| compound | space group | system | functional | volume [Å^3/atom] |
|---|---|---|---|---|
| MgCd2Te3 | Imm2 | - | r2SCAN | 35 |
| MnFe5CoGe | P2/m | ε_biax = +1% in the (100) plane | SevenNet-0 (machine-learned potential) | 12 |
| Cs2CdClI3 | Immm | - | PBEsol | 42 |
| Mg2SnS4 | I-42m | ε_biax = +2.4% in the (100) plane | HSE06 | 26 |